DFT-r2SCAN gives PtVTi2 in P42/mmc, No. 131 a L* (CIELAB colour) of 84, a color coordinate a* of 1, a CIELAB b* (+ yellow, − blue) of 6 and a chroma (C*_ab) of 6. DFT-r2SCAN predicts that Ni5Ir in Cmmm has a L* (CIELAB colour) of 86, a color coordinate a* of 2, a CIELAB b* (+ yellow, − blue) of 0.00 and a chroma (C*_ab) of 2. DFT-r2SCAN predicts that Sc5Mg2Pt2Ag in P4/mbm has a L* (CIELAB colour) of 77, a color coordinate a* of -1, a CIELAB b* (+ yellow, − blue) of 3 and a chroma (C*_ab) of 3. DFT-r2SCAN predicts that Pd5Pt3 in R-3m has a L* (CIELAB colour) of 89, a color coordinate a* of 1, a CIELAB b* (+ yellow, − blue) of 3 and a chroma (C*_ab) of 3.